compound, space group, functional, theoretical least direct gap [eV], density [g/cm³], energy above competing phases [meV/atom]
MgV2O6, "C2/m, No. 12", HSE06, 4.46, 3.10, 22